Computed values

At the HSE06 ΔSCF on r²SCAN geometries level, F on O's site next to interstitial H in α-Al2O3 in R-3c (charge -2, atom: Al with 1 H at 1.54 Å, 1 F at 1.83 Å and 3 O at 1.86 to 2.31 Å, 1.3 Å from the defect) (remark: such values missed their lab check, which had only other elements) shows a ΔBE(Al 2p) vs. defect-free bulk of -2.06 eV.
At the PBEsol ΔSCF on r²SCAN geometries level, N on Al's site in wurtzite AlN in P63mc (charge +2, atom: Al with 4 N at 1.85 to 2.05 Å, 3.1 Å from the defect) (remark: such values missed their lab check, which had only other elements) shows a ΔBE(Al 2p) vs. defect-free bulk of 1.19 eV.
At the r²SCAN ΔSCF on HSE06 geometries level, an Al atom (bonded to 4 O at 1.77 to 1.78 Å; 4.5 Å into the amorphous Al2O3 from the interface) in a stack of Al$_{2}$O$_{3}$/As-terminated In$_{0.5}$Ga$_{0.5}$As(001) (remark: atoms' shifts narrowly missed their lab check; one small model of the interface; the alloy is an ordered stand-in; the frozen core made Al's shifts 12% off in test molecules) shows an aluminum 2p binding energy minus its average over the interior of the amorphous Al$_{2}$O$_{3}$ layer of 0.17 eV.
According to HSE06 ΔSCF on r²SCAN geometries, a C-on-As substitution in zinc blende AlAs (charge -1, atom: Al with 1 C at 2.01 Å and 3 As at 2.53 Å, 2.0 Å from the defect) (remark: such values missed their lab check, which had only other elements) has a ΔBE(Al 2p) vs. defect-free bulk of -0.27 eV.
According to PBEsol ΔSCF on HSE06 geometries, an Al atom (bonded to 5 O at 1.79 to 1.98 Å; 0.8 Å into the amorphous Al2O3 from the interface) in a stack of a-Al$_{2}$O$_{3}$ on a-In$_{3}$GaZn$_{2}$O$_{8}$ (remark: atoms' shifts narrowly missed their lab check; one small model of the interface; the frozen core made Al's shifts 12% off in test molecules) has an aluminum 2p binding energy minus its average over the interior of the amorphous Al$_{2}$O$_{3}$ layer of 0.24 eV, an initial-state component of the aluminum 2p chemical shift from the mean peak position inside the amorphous Al$_{2}$O$_{3}$ of 0.42 eV and a final-state term of ΔE$_{B}$(Al 2p) relative to the mean line inside the a-Al$_{2}$O$_{3}$ of -0.18 eV.